Simulation summary

Compound, Symmetry, Method, Result
TaNb5Fe2, "I4/mmm, tetragonal", DFT (PBEsol), density of states within about 0.2 eV of the Fermi level 0.801 states/eV per atom; spin polarisation near the Fermi level 17.53 %; shear modulus (Hill average) 60.88 GPa; Young's modulus (Hill average) 165.8 GPa; elastic constant C11 283.1 GPa; elastic constant C12 179.4 GPa
Mg3Y3RhSi2, "P-62m, hexagonal", optB86b-vdW, density of states within about 0.2 eV of the Fermi level 0.511 states/eV per atom
MoCuAl, "Fmmm, orthorhombic", HSEsol, density of states within about 0.2 eV of the Fermi level 0.322 states/eV per atom
Ta2VSi2C5, "P3m1, trigonal", DFT (r2SCAN), density of states within about 0.2 eV of the Fermi level 0.383 states/eV per atom